Calculated properties

We ran r2SCAN with HSE06 band edges on Tm on Ta's site in Ta9VO25 in I-4 (site 8g at 0.12 0.68 1.0) and found that its unpaired electrons outside 4f shells (charge +1) is 1, its unpaired electrons outside 4f shells (charge 0) is 0.00 and its unpaired electrons outside 4f shells (charge -2) is 0.00.
We ran r2SCAN with HSE06 band edges on Tb on the Ba site in 1:2 ordered perovskite barium magnesium niobate (position 1a, x/a = 0, y/b = 0, z/c = 0) (remark: further charges may be stable) and found that its unpaired electrons outside 4f shells (charge +1) is 0.00 and its unpaired electrons outside 4f shells (charge 0) is 1.
When the Sm self-interstitial in rhombohedral Na$_3$SmBr$_6$ in R$\bar{3}$, #148 is calculated with r2SCAN+rVV10 with HSE06 band edges, the unpaired electrons outside 4f shells (charge +3) is 0.00, the unpaired electrons outside 4f shells (charge +2) is 1, the unpaired electrons outside 4f shells (charge +1) is 2, the unpaired electrons outside 4f shells (charge 0) is 3 and the unpaired electrons outside 4f shells (charge -1) is 2.
We ran r2SCAN with HSE06 band edges on Zr on the Dy site in A-type dysprosium oxide and found that its unpaired electrons outside 4f shells (charge +1) is 0.00, its unpaired electrons outside 4f shells (charge 0) is 1 and its unpaired electrons outside 4f shells (charge -1) is 0.00.
We ran r2SCAN with HSE06 band edges on the Dy self-interstitial in scheelite-type dysprosium niobate and found that its unpaired electrons outside 4f shells (charge +3) is 0.00, its unpaired electrons outside 4f shells (charge +2) is 1, its unpaired electrons outside 4f shells (charge +1) is 2, its unpaired electrons outside 4f shells (charge 0) is 1 and its unpaired electrons outside 4f shells (charge -1) is 0.00.
We ran r2SCAN with HSE06 band edges on Tb on the Ba site in trigonal barium antimonate in P$\bar{3}$1m, #162 (remark: further charges may be stable) and found that its unpaired electrons outside 4f shells (charge +1) is 0.00 and its unpaired electrons outside 4f shells (charge 0) is 1.
When Zr on the Nd site in monoclinic NdEr$_3$S$_6$ in P2$_1$/m, #11 is calculated with r2SCAN with HSE06 band edges (remark: further charges may be stable), the unpaired electrons outside 4f shells (charge +1) is 0.00 and the unpaired electrons outside 4f shells (charge 0) is 1.
We ran r2SCAN with HSE06 band edges on Gd on Na's site in CsNa8B21O36 in I-4 (site 8g at 0.17 0.21 0.26) (remark: further charges may be stable) and found that its unpaired electrons outside 4f shells (charge +2) is 0.00, its unpaired electrons outside 4f shells (charge +1) is 1 and its unpaired electrons outside 4f shells (charge 0) is 0.00.
We ran r2SCAN with HSE06 band edges on Zr on Er's site in Er2HfS5 in Pnma (remark: further charges may be stable) and found that its unpaired electrons outside 4f shells (charge +1) is 0.00 and its unpaired electrons outside 4f shells (charge 0) is 1.
We ran r2SCAN with HSE06 band edges on Ho on the Ba site in monoclinic BaTi$_2$F$_{10}$ in C2/c, #15 (remark: further charges may be stable) and found that its unpaired electrons outside 4f shells (charge +1) is 0.00 and its unpaired electrons outside 4f shells (charge 0) is 1.
We ran r2SCAN with HSE06 band edges on Dy on the Mg site in orthorhombic Mg$_2$VN$_3$ in Cmc2$_1$, #36 (remark: further charges may be stable) and found that its unpaired electrons outside 4f shells (charge +1) is 0.00 and its unpaired electrons outside 4f shells (charge 0) is 1.
We ran r2SCAN+rVV10 with HSE06 band edges on Fe on the Tb site in trigonal Tb$_2$SiCl$_2$ in P$\bar{3}$m1, #164 and found that its unpaired electrons outside 4f shells (charge -1) is 4.